Calculated properties

compound & symmetry & system & method & result & experiment \\
\hline
Bi$_{2}$Ge$_{2}$Te$_{5}$ & P3m1 & - & r2SCAN+D4 & D$_{calc}$ 6.99 g/cm³ & Bi2Ge2Te5 (trigonal, P-3m1): density 7.17 g/cm³ (293 K, from X-ray cell) \\
Co$_{9}$P (cobalt phosphide) & P4/m & - & GGA-PBE & D$_{calc}$ 8.65 g/cm³; formation energy ΔE$_{cp}$ relative to the most competing phases 134 meV per atom; cohesive energy of the solid 4.91 eV/atom; total DOS at the Fermi energy 1.27 per eV per atom & - \\
rutile-type beryllium difluoride & P4$_{2}$/mnm & - & r²SCAN & D$_{calc}$ 3.46 g/cm³; cohesive energy of the solid 5.09 eV/atom & BeF2 (amorphous): density 1.986 g/cm³ (298 K); BeF2 (phase not stated): cohesive energy 1502 kJ/mol (atomization energy of the solid, per formula unit) \\
RhBS$_{2}$ & I$\bar{4}$2d & - & r2SCAN+rVV10 & D$_{calc}$ 5.30 g/cm³; formation energy ΔE$_{cp}$ relative to the most competing phases 326 meV per atom; cohesive energy of the solid 4.78 eV/atom; total DOS at the Fermi energy 0.12 per eV per atom & - \\
U$_{2}$O$_{3}$Cl$_{4}$ & C2/m & - & r2SCAN+rVV10 & D$_{calc}$ 5.42 g/cm³; formation energy ΔE$_{cp}$ relative to the most competing phases 2 meV per atom; cohesive energy of the solid 5.59 eV/atom & - \\
LuAlF6 & Cmmm & - & r²SCAN & D$_{calc}$ 4.78 g/cm³; formation energy ΔE$_{cp}$ relative to the most competing phases 78 meV per atom; cohesive energy of the solid 5.70 eV/atom & - \\
Ba$_{2}$BiI (barium bismuth iodide) & R$\bar{3}$m & - & r²SCAN & D$_{calc}$ 5.34 g/cm³; cohesive energy of the solid 3.50 eV/atom & - \\
LiMgNi2B2 & P6222 & no spin & r²SCAN & D$_{calc}$ 4.66 g/cm³; cohesive energy of the solid 4.42 eV/atom; total DOS at the Fermi energy 0.303 per eV per atom & - \\
BaZn$_{2}$N$_{2}$ (barium zinc nitride) & I4/mmm & - & r2SCAN+rVV10 & D$_{calc}$ 6.82 g/cm³; cohesive energy of the solid 3.43 eV/atom & - \\
BaSrZr2N4 & R-3m & - & r²SCAN & D$_{calc}$ 6.31 g/cm³; formation energy ΔE$_{cp}$ relative to the most competing phases 98 meV per atom; cohesive energy of the solid 5.75 eV/atom & - \\
AsTe2 & C2 & - & r2SCAN+rVV10 & D$_{calc}$ 5.68 g/cm³; formation energy ΔE$_{cp}$ relative to the most competing phases 39 meV per atom; cohesive energy of the solid 2.66 eV/atom & - \\
CaFeOS & P6$_{3}$mc & - & r²SCAN & D$_{calc}$ 3.51 g/cm³; formation energy ΔE$_{cp}$ relative to the most competing phases 44 meV per atom; cohesive energy of the solid 5.04 eV/atom & - \\
BaSm$_{2}$ZnO$_{5}$ (barium samarium zinc oxide) & Pnma & - & HSE & D$_{calc}$ 7.38 g/cm³; formation energy ΔE$_{cp}$ relative to the most competing phases 6 meV per atom & - \\
BaNiAs$_{2}$ (barium nickel arsenide) & Pmma & - & r²SCAN & D$_{calc}$ 5.48 g/cm³; formation energy ΔE$_{cp}$ relative to the most competing phases 72 meV per atom; cohesive energy of the solid 3.88 eV/atom & - \\
Ag2CO3 & C2/c & - & optB86b-vdW & D$_{calc}$ 5.94 g/cm³; formation energy ΔE$_{cp}$ relative to the most competing phases 26 meV per atom & Ag2CO3 (P21/m): density 6.08 g/cm³ (298 K) \\
PaCo2Ga2 & I4/mmm & - & r²SCAN & D$_{calc}$ 10.15 g/cm³; formation energy ΔE$_{cp}$ relative to the most competing phases 146 meV per atom; cohesive energy of the solid 4.58 eV/atom; total DOS at the Fermi energy 0.90 per eV per atom & - \\
Tl$_{2}$AgTaS$_{4}$ (thallium silver tantalum sulfide) & Fddd & - & r2SCAN+rVV10 & D$_{calc}$ 6.42 g/cm³; formation energy ΔE$_{cp}$ relative to the most competing phases 11 meV per atom; cohesive energy of the solid 4.28 eV/atom & - \\
FeCrVO$_{7}$ (iron chromium vanadium oxide) & Cc & - & r2SCAN+U & D$_{calc}$ 2.50 g/cm³; formation energy ΔE$_{cp}$ relative to the most competing phases 21 meV per atom & - \\
WMoC (tungsten molybdenum carbide) & Pna2$_{1}$ & - & r²SCAN & D$_{calc}$ 13.00 g/cm³; formation energy ΔE$_{cp}$ relative to the most competing phases 47 meV per atom; cohesive energy of the solid 7.15 eV/atom; total DOS at the Fermi energy 0.48 per eV per atom & - \\
Ba$_{2}$(CO$_{3}$)(TeO$_{3}$) & Pm & - & r²SCAN & D$_{calc}$ 4.97 g/cm³; cohesive energy of the solid 5.35 eV/atom & - \\
Sc$_{2}$RhAl$_{3}$ intermetallic & Cmcm & - & r²SCAN & D$_{calc}$ 4.43 g/cm³; formation energy ΔE$_{cp}$ relative to the most competing phases 27 meV per atom; cohesive energy of the solid 4.84 eV/atom; total DOS at the Fermi energy 0.69 per eV per atom & - \\
Mo$_{2}$RuB$_{2}$ (molybdenum ruthenium boride) & Pnnm & - & r²SCAN & D$_{calc}$ 9.49 g/cm³; formation energy ΔE$_{cp}$ relative to the most competing phases 15 meV per atom; cohesive energy of the solid 6.39 eV/atom; total DOS at the Fermi energy 0.64 per eV per atom & - \\
CuCr$_{2}$Se$_{3}$Cl & R$\bar{3}$m & - & r²SCAN & D$_{calc}$ 5.05 g/cm³; formation energy ΔE$_{cp}$ relative to the most competing phases 56 meV per atom; cohesive energy of the solid 3.62 eV/atom & - \\
Be5CP2 & I-4m2 & - & r2SCAN+rVV10 & D$_{calc}$ 2.35 g/cm³; formation energy ΔE$_{cp}$ relative to the most competing phases 140 meV per atom; cohesive energy of the solid 4.46 eV/atom & - \\